DFT results

- Y<sub>2</sub>Te<sub>4</sub>SO<sub>14</sub> (P-1): r²SCAN calculated volume deformation potential of the minimum direct band gap 0.65 eV, bulk modulus under hydrostatic loading 50.3 GPa
- Mg<sub>2</sub>SnSiP<sub>4</sub> (I-4): r²SCAN calculated volume deformation potential of the minimum direct band gap 1.73 eV, bulk modulus under hydrostatic loading 70.2 GPa
- HfFeRhAl (F-43m): r²SCAN calculated volume deformation potential of the minimum direct band gap -0.96 eV, logarithmic volume derivative of the magnetic moment 10.6, bulk modulus under hydrostatic loading 176 GPa
- SiTe<sub>2</sub> (Ibam): r2SCAN+rVV10 calculated volume deformation potential of the minimum direct band gap 2.38 eV, bulk modulus under hydrostatic loading 12.1 GPa
- SrMnSi<sub>2</sub>O<sub>6</sub> (C2/c): r2SCAN+U calculated volume deformation potential of the minimum direct band gap -0.55 eV, logarithmic volume derivative of the magnetic moment 0.06, bulk modulus under hydrostatic loading 114 GPa
- C<sub>16</sub>H<sub>10</sub>BrNO<sub>2</sub> (P-1): r2SCAN+rVV10 calculated volume deformation potential of the minimum direct band gap 1.36 eV, bulk modulus under hydrostatic loading 10.2 GPa
- BaGeS<sub>3</sub> (C2/m): r2SCAN+rVV10 calculated volume deformation potential of the minimum direct band gap 3.51 eV, bulk modulus under hydrostatic loading 33.2 GPa
- AuInSi<sub>2</sub>Te<sub>6</sub> (C2/c): r2SCAN+rVV10 calculated volume deformation potential of the minimum direct band gap -0.08 eV, bulk modulus under hydrostatic loading 19.3 GPa
- CaB<sub>2</sub>Se<sub>6</sub> (Cmce): r2SCAN+rVV10 calculated volume deformation potential of the minimum direct band gap 2.16 eV, bulk modulus under hydrostatic loading 23.4 GPa
- sarcopside-type Ni3(PO4)2 (P21/c): r2SCAN+U calculated volume deformation potential of the minimum direct band gap -1.92 eV, logarithmic volume derivative of the magnetic moment 0.04, bulk modulus under hydrostatic loading 109 GPa
- KBaAsO<sub>4</sub> (Pnma): r²SCAN calculated volume deformation potential of the minimum direct band gap -5.36 eV, bulk modulus under hydrostatic loading 52.9 GPa
- Sr<sub>2</sub>Sb<sub>2</sub>S<sub>5</sub> (P2<sub>1</sub>/c): r2SCAN+rVV10 calculated volume deformation potential of the minimum direct band gap 0.80 eV, bulk modulus under hydrostatic loading 30.3 GPa
- La<sub>5</sub>MgRe<sub>3</sub>O<sub>16</sub> (P-1): r²SCAN calculated volume deformation potential of the minimum direct band gap 1.04 eV, logarithmic volume derivative of the magnetic moment 0.27, bulk modulus under hydrostatic loading 147 GPa
- GaTiSe<sub>3</sub> (Pnma): r2SCAN+rVV10 calculated volume deformation potential of the minimum direct band gap -0.43 eV, logarithmic volume derivative of the magnetic moment 0.61, bulk modulus under hydrostatic loading 31.9 GPa
- CuAu2InO6 (C2/c): r2SCAN+rVV10 calculated volume deformation potential of the minimum direct band gap 3.10 eV, bulk modulus under hydrostatic loading 62.0 GPa
- Ba<sub>2</sub>LaBiO<sub>6</sub> (P2<sub>1</sub>/c): r²SCAN calculated volume deformation potential of the minimum direct band gap -6.78 eV, bulk modulus under hydrostatic loading 115 GPa